Simulation summary

monoclinic Sb3GaSe2S2Te2 (space group Cm) by PET-OMAD-S+D3(BJ) (machine-learned potential) (remark: doubtful: the cells may differ in a second way, such as a distortion that only some of them made, so their differences needn't come from the stated change) -> mixing enthalpy with respect to Cm Sb3GaSe4Te2 and Cm Sb3GaS4Te2 10.48 meV/atom